First-principles data

Within r2SCAN, TiNb3CN3 (space group P3m1, trigonal) (biaxially strained by +0.8% in the (0001) plane) is found to have a lattice constant a of 3.076 Å, a lattice constant c of 10.55 Å, a density of 7.312 g/cm³, a mean distance to the nearest neighbour of 2.177 Å, a shortest distance from Ti to its first shell of neighbours of 2.110 Å and a longest distance from Ti to its first shell of neighbours of 2.274 Å.
ST12 Ge (biaxially strained by +0.5% in the (001) plane) was studied in Tersoff (force field), where its energy relative to the unstrained cell equals 0.364 meV/atom and its mean in-plane stress, positive in tension equals 0.532 GPa.
Within SevenNet-0 (machine-learned potential), AlB3N3P (space group Amm2, orthorhombic) is found to have a volume of 8.9 Å³/atom.
Within HSE06, NiZn2In (space group P63/mmc) (on the lattice of NiZn2Al) is found to have a density of states within about 0.2 eV of the Fermi level of 0.178 states/eV per atom.
Within HSEsol, CaTlO6I (space group P312) (on the lattice of BaTlO6I) is found to have a theoretical band gap of 2.88 eV.
Within PBEsol, Al4InGaN2 (space group P-6m2, hexagonal) is found to have a density of states within about 0.2 eV of the Fermi level of 0.190 states/eV per atom.
Within MACE-MPA-0 (machine-learned potential), Sc2Se3 (space group Fddd, orthorhombic) (under uniaxial strain of +1.5% in the [001] direction) is found to have an energy relative to the unstrained cell of 1.430 meV/atom and a uniaxial stress, positive in tension of 1.230 GPa.
PdZn7 (space group Fm-3m, cubic) was studied in LDA, where its density of states within about 0.2 eV of the Fermi level equals 0.248 states/eV per atom.